Simulation summary

* cesium samarium terbium telluride Cs3Sm2TbTe6 (C2/m): r²SCAN+rVV10 shifted to the HSE06 gap refractive index at long wavelengths 2.48, electronic permittivity 6.15, refractive index at 589 nm 2.79, birefringence at long wavelengths 0.123, birefringence at 589 nm 0.238, onset of direct absorption at 1 per μm 2.69 eV
* Zr2TiPd intermetallic (P4/mmm): r2SCAN shear modulus 37.1 GPa, Young's modulus 101 GPa, Poisson ratio 0.36, density 7.22 g/cm³, hydrostatic bulk modulus 116 GPa, universal anisotropy index 0.58
* Y3Mg3PdPt2 intermetallic (P-62m): r2SCAN states at the Fermi level 0.87 per eV per atom
* rubidium thallium ruthenium fluoride RbTl2RuF8 (P2/m): r2SCAN calculated least direct gap 0.62 eV, calculated band gap with spin-orbit coupling 0.58 eV
* Ba2TaO4 (I4/mmm): r²SCAN+rVV10 quadrupole coupling size (Ta) 1154 MHz, highest NQR line (Ta) 247 MHz
* Sr4Sb6O19 (I23): HSE06 calculated least direct gap 3.43 eV, calculated band gap with spin-orbit coupling 3.43 eV, calculated least direct gap with spin-orbit coupling 3.43 eV
* BaZn(SeO3)2 (P21/c): r²SCAN shifted to the HSE06 gap onset of direct absorption at 1 per μm 5.37 eV, calculated onset above band gap 0.13 eV, onset of direct absorption at 10 per μm 5.68 eV, direct absorption at 589 nm 0.00 per μm, efficiency of an ideal solar cell 0.5 μm thick by direct absorption 0.0 %
* Ba6Rh2PdAg intermetallic (R3): r2SCAN bulk modulus 24 GPa
* C5H17N2NaO11P2 (P-1): r²SCAN+rVV10 energy of formation -0.99 eV per atom
* La2MgIr3Al4 intermetallic (P-4m2): r2SCAN states at Fermi level with spin-orbit coupling 0.65 per eV per atom, cohesive energy with spin-orbit coupling 5.04 eV/atom
* cesium manganese uranium sulfide CsMnUS4 (P21/m): r²SCAN+rVV10 net moment 0.86 μB per atom
* potassium lead cobalt oxide K2PbCoO4 (I-4): r²SCAN+U magnetisation 0.26 T
* gold scandium oxide Au2ScO4 (C2/c): HSE06 calculated band gap 1.77 eV
* 9R-barium rhodate: r2SCAN resistivity times mean free path along worst axis 121 ×10⁻¹⁶ Ω m², spin polarisation of current -100 %
* Sr3Sb4S9 (Pna21): r²SCAN+rVV10 electrons per atom (filled shells, Sb 5s) 1.8, band centre from the valence band top (filled shells, Sb 5s) -8.26 eV, electrons per atom (filled shells, Sb 5p) 2.4, electrons per atom (filled shells, S 3p) 4.9, band centre from the valence band top (filled shells, S 3p) -2.38 eV
* chromium manganese ruthenium antimonide CrMnRuSb (F-43m): r2SCAN electrons per atom (filled shells, Sb 5s) 1.5, band centre from the Fermi level (filled shells, Sb 5s) -11.57 eV, electrons per atom (filled shells, Sb 5p) 3.5, band centre from the Fermi level (filled shells, Sb 5p) -5.43 eV